Simulation summary

Within r²SCAN+rVV10, the (01-11) surface plane of δ-Pd2Al3 is found to have a work function Φ of 4.47 eV.
The (401) surface plane of Pr2Ni [#12] (spin-paired calculation) was studied in r2SCAN, where its work function Φ equals 2.60 eV.
Within r²SCAN+rVV10, the (10-17) surface plane of TiW7 [#166] is found to have a work function Φ of 4.10 eV.
The (010) surface plane of NiRhB [#62] (spin-paired calculation) was studied in r2SCAN, where its work function Φ equals 4.94 eV.